DFT results

Crystal; Symmetry; System; Method; Energy relative to the unstrained cell [meV/atom]; Shear stress [GPa]
tantalum(V) oxide (Ta2O5); No. 8; under +3% shear between [100] and [010]; MACE-MPA-0 (machine-learned potential); 0.886; 0.872